Compound; Symmetry; Case; Method; Remark; Result
dangling orbital on nitrogen bridging two Si atoms close to where nitrided SiO2 meets the (001) face of silicon; -; 1.9 Å into the amorphous SiO2 from interface 2, total charge 0, reaction: N• + H2 → N-H + H; HISS; "one path at one site in one model; the released atom ends up bonded, not free; not checked against measurements"; "apparent reaction barrier measured from the isolated neutral dangling bond and gaseous H2 0.62 eV; reaction energy for infinitely separated reactants and products -0.70 eV"
CCHC(C)CHCHCC adsorbed on Ru(0001) with a precoverage of 2.0 CN nm⁻²; -; 1.02 nm² of surface per periodic cell; rev-vdW-DF2; -; "shortest adsorbate-to-substrate C–Ru bond distance 1.91 Å; maximum C–C bond distance in the adsorbate 1.48 Å"
gas-phase ligand exchange Cu(Me-amd) + Zn(C2H5)2 → Cu(C2H5) + Zn(Me-amd)(C2H5); -; Me-amd: N,N'-dimethylacetamidinate; collision-limit rate theory on PBE0-D3(BJ)//ωB97X-D3(BJ); "not checked against measurements; no saddle was found, and the real rate may be far lower; the pair may be trapped as a complex"; "log10 of an upper bound on the high-pressure-limit rate coefficient in cm³ molecule⁻¹ s⁻¹ at 100 °C -9.6; log10 of an upper bound on the high-pressure-limit rate coefficient in cm³ molecule⁻¹ s⁻¹ at 200 °C -9.5; log10 of an upper bound on the high-pressure-limit rate coefficient in cm³ molecule⁻¹ s⁻¹ at 300 °C -9.5; log10 of an upper bound on the high-pressure-limit rate coefficient in cm³ molecule⁻¹ s⁻¹ at 400 °C -9.4"
amorphous Al2O3 with 7.2 OH/nm²; -; (cyclopentadienyl)trimethoxohafnium adsorbed, cell footprint 1.11 nm²; r²SCAN+rVV10; "not checked against measurements; one patch of a glass that a learned potential made; the slab has a lower form"; molecular adsorption energy, E(surface + molecule) − E(surface) − E(molecule) -2.03 eV
fluorine interstitial in a-In2O3; -; fluorine incorporated as fluoride, binding three indium atoms at 2.20, 2.23 and 2.25 Å, defect charge -1; DFT-r2SCAN; a learned potential made the glass; "highest harmonic wavenumber of the defect with the host atoms frozen 411 1/cm; Bader effective charge of that F -0.80 e"
rhombohedral BaTiO3; R3m, #160; In on the Ba site (InBa); DD-RSH-CAM; "a charge may not be stable; this method missed its lab check on levels"; emission FWHM at 300 K for hole capture in charge state 0 0.66 eV
an isolated pair of neutral O and Au atoms; -; lowest electronic state found, spin-unrestricted; scalar-relativistic r²SCAN; -; "⟨S²⟩ value at R = 0.2 Å 0.75; ⟨S²⟩ value at R = 0.25 Å 0.76; ⟨S²⟩ value at R = 0.3 Å 0.76; ⟨S²⟩ value at R = 0.35 Å 0.76; ⟨S²⟩ value at R = 0.4 Å 0.76; ⟨S²⟩ value at R = 0.45 Å 0.76"
clean W(110) surface; -; "reaction HfCp(OMe)3 → C8H13HfO3* + H* (by C-H scission; HfCp(OMe)3 = (cyclopentadienyl)trimethoxohafnium) at a full inhibitor layer of (dimethylamino)trimethylsilane (bound by SiMe3(NMe2) → SiC5H14N* + ½ H2; 2.0 per nm²), cell footprint 1.48 nm²"; r²SCAN+rVV10; "not checked against measurements; the inhibitors move aside, over an unknown barrier"; "energy of the transition state with respect to the separated reactants 0.37 eV; activation barrier relative to the adsorbed state 1.07 eV; ΔE_TS = E_TS(with inhibitor) − E_TS(without inhibitor), best site on each surface 3.67 eV; energy change of reaction from isolated reactants to adsorbed products -1.06 eV"
InGaZnO4 in a low-density amorphous state at 5.24 g/cm³; -; "O atom (bonded to 2 In and 1 Zn; 2.58 Å from the defect) at an O vacancy holding one H (charge -1; as H on metal; the missing O was bonded to 1 In, 1 Ga and 1 Zn; nearest metals Ga at 1.7 Å, Zn at 1.9 Å, Zn at 2.9 Å, In at 3.2 Å and In at 3.6 Å)"; DFT-r2SCAN; "such values missed their lab check; a learned potential made the glass; it may ionize in a larger cell; metals trap two of the electrons, and in HSE06 such forms are almost never as stable as charge +1; the sign means little, as η is near 1"; "¹⁷O QCC (C_Q) -4.69 MHz; electric field gradient asymmetry parameter 0.91"
gas-phase dissociative ionization e⁻ + ReO(OMe) → ReO⁺ + OCH3 + 2 e⁻; -; -; CCSD(T)//ωB97X-D3(BJ); "not checked against measurements; some of this molecule's thresholds have a large triples correction; a ground state's spin is unsure"; 0 K thermochemical limit for the reaction 13.09 eV
a free-standing (001) film of 2 cation layers cut from monoclinic (P21/c) Hf0.5Zr0.5O2; -; Hf and Zr in alternate planes, with 2 × (O replaced by 2 F) on each face per 27 Å² cell; r²SCAN+rVV10; not checked against measurements; "layer-averaged cation Bader charge (cation layer 1, numbered from the side with the higher vacuum level) 2.76 e; layer-averaged cation Bader charge (cation layer 2, numbered from the side with the higher vacuum level) 2.76 e"
nitrogen incorporated in place of oxygen in an amorphous In-Ga-O network (In-to-Ga ratio of 1 to 2); -; O site, d(Ga–O) = 1.94, 1.97 Å and d(In–O) = 2.19 Å in the defect-free cell; DFT-HSE06; "a learned potential made the glass; not checked against measurements, and a related check on crystals missed; a single hole may be bound too weakly; one site in one model"; effective electron correlation energy (U) 0.40 eV
anatase TiO2 with 1 Sr for Ti and 2 Ta for Ti in 8 formula units; -; lowest arrangement found, stress-free, space group P1; r²SCAN+rVV10; not checked against measurements; "smallest unit-cell parameter 3.778 Å; length of the second-longest cell vector 3.810 Å; longest unit-cell edge 10.566 Å; formula unit volume V_fu 38.00 Å^3; maximum deviation of the atoms from their ideal crystallographic positions 0.84 Å"
the gas-phase dissociative ionization e⁻ + Rh(OMe) → Rh⁺ + OCH3 + 2 e⁻; -; -; PBE0-D3(BJ)//ωB97X-D3(BJ); "not checked against measurements; an atom's spin-orbit lowering may be too small"; 0 K thermochemical limit for the reaction 9.90 eV
clean Co(0001) surface; -; "C atom (in CH3In; bonded to 3 H and In) of reacted InMe3 (split into CH3In (on Co) and 2 × CH3 (on Co)), surface concentration Γ = 1.19 nm⁻²"; r²SCAN ΔSCF on r²SCAN+rVV10 geometries; "its lab check passed, but had no case like this; other products may be lower; the hole is probably overscreened in this small cell; a charge-transfer final state, so the main line may lie higher"; E_B(C 1s) (E_F = 0, calibrated to one experimental line) 284.00 eV
SiH2OC(CH3)(CHC(CH3)(O)) adsorbed on Sc/Si-terminated ScSi(010) (axes c < a < b); -; -; r²SCAN+rVV10//rev-vdW-DF2; "the same calculation in rev-vdW-DF2 missed its lab check; the program warned about an electronic state"; energy of formation from CH4(g), H2O(g), SiH4(g) and H2(g) 2.51 eV